- YNiCuIn [F-43m]: DFT (r2SCAN) colour CIELAB (L*) 79, colour CIELAB (a*) 0.00, colour CIELAB (b*) 23, colour CIELAB (C*) 23
- TiSb₂ [Pnma]: DFT (r2SCAN) mean Bader basin volume (Ti) 11.8 Å³, mean Bader basin volume (Sb) 27.0 Å³
- AgCu₃Ba₂As₄ [P4̄m2]: DFT (r2SCAN) bulk modulus 74 GPa
- cubic K2SiH6 [Fm-3m]: r²SCAN shifted to the HSE06 gap onset of direct absorption at 10 per μm 6.01 eV, direct absorption at 589 nm 0.00 per μm, efficiency of an ideal solar cell 0.5 μm thick by direct absorption 0.1 %
- Li2PdPtH6 [R-3]: DFT (r2SCAN) absorption of a small sphere in water (400 to 700 nm) 22 μm²/μm³, absorption of a small sphere in water (700 to 1350 nm) 7.9 μm²/μm³
- NiLa₂SiN [P2₁/m]: DFT (r2SCAN) field gradient Vzz (Ni) -3.20 ×10²¹ V/m², field gradient's asymmetry (Ni) 0.58, quadrupole coupling size (Ni) 12.5 MHz, highest NQR line (Ni) 6.62 MHz, field gradient Vzz (Si) -1.94 ×10²¹ V/m², field gradient's asymmetry (Si) 0.05
- MnHgCs₂Cl₆ [Fm3̄m]: hybrid DFT (HSE06) calculated band gap 1.7 eV
- IrZrSc [Pnma]: DFT (r2SCAN) electrons per atom (filled shells, Sc 3d) 1.7, band centre from the Fermi level (filled shells, Sc 3d) -1.93 eV, electrons per atom (filled shells, Zr 4d) 3.1, band centre from the Fermi level (filled shells, Zr 4d) -2.29 eV, electrons per atom (filled shells, Ir 5d) 8.0, band centre from the Fermi level (filled shells, Ir 5d) -3.05 eV
- In₂Na₂Te₃Se [C2]: r²SCAN+rVV10 shifted to the HSE06 gap refractive index at long wavelengths 2.42, electronic permittivity 5.85, refractive index at 589 nm 2.72, birefringence at long wavelengths 0.098, birefringence at 589 nm 0.036, onset of direct absorption at 1 per μm 2.27 eV
- LaSr₂Se₃ [C2/m]: hybrid DFT (HSE06) calculated band gap 0.0 eV
- Sn₃La₅As [P6₃/mcm]: DFT (r2SCAN) volume 33 Å³ per atom
- C₁₄H₂₀MnN₂O₁₄ [P1̄]: r²SCAN+U+rVV10 mean Bader charge (N) 0.35 e, mean Bader charge (H) 0.43 e, mean Bader charge (Mn) 1.61 e, mean Bader charge (C) 0.28 e, mean Bader charge (O) -1.06 e
- NdTeF [P4/nmm]: DFT (r2SCAN) formation energy -2.9 eV per atom
- PtIn10S10 [Pbam]: r²SCAN with spin–orbit coupling valence spin splitting 0.00 meV, valence spin splitting coefficient α 0.00 eV Å, conduction spin splitting 0.00 meV, conduction spin splitting coefficient α 0.00 eV Å
- CuTi₄Hf [P4/mmm]: DFT (r2SCAN) volume 17 Å³ per atom
- C₁₆H₁₃IN₂O [P1̄]: r²SCAN+rVV10 mean electron effective mass 20.00 electron masses
- InCuMg₄ [C2/c]: DFT (r2SCAN) interband ε2 (3 eV) 6.0, interband ε2 (5 eV) 1.6
- La₅SeS₄ [Immm]: r²SCAN+rVV10 mean Bader charge (La) 1.57 e, mean Bader charge (Se) -1.51 e, mean Bader charge (S) -1.58 e
- Ga₂Rb₂Si₃O₁₀ [C2]: DFT (r2SCAN) mean Bader charge (Rb) 0.90 e, mean Bader charge (Ga) 2.00 e, mean Bader charge (Si) 3.32 e, mean Bader charge (O) -1.58 e
- ScSb₃Te₆ [R3̄m]: r²SCAN+rVV10 shifted to the HSE06 gap refractive index at long wavelengths 4.64, electronic permittivity 21.5, refractive index at 589 nm 5.59, birefringence at long wavelengths 0.444, birefringence at 589 nm 0.099, onset of direct absorption at 1 per μm 1.30 eV
- Zn₂PI [I4̄2d]: r²SCAN+rVV10 volume 25 Å³ per atom
- SbH4PO4F6 [C2/c]: r²SCAN+rVV10 electrons per atom (filled shells, Sb 5s) 0.6, band centre from the valence band top (filled shells, Sb 5s) -7.54 eV, electrons per atom (filled shells, Sb 5p) 0.8, band centre from the valence band top (filled shells, Sb 5p) -4.33 eV, electrons per atom (filled shells, H 1s) 0.3, band centre from the valence band top (filled shells, H 1s) -6.90 eV
- Cu₃F₈ [P2₁/c]: DFT (r2SCAN) energy above hull 20 meV/atom, cohesive energy 3.39 eV/atom, density 4.43 g/cm³
- SrO₂ [Pnma]: DFT (r2SCAN) (remark: elastically unstable) elastic constant (C11) 106 GPa, elastic constant (C12) 48.7 GPa, elastic constant (C13) 52.4 GPa, elastic constant (C22) 216 GPa, elastic constant (C23) 26.9 GPa, elastic constant (C33) 97.3 GPa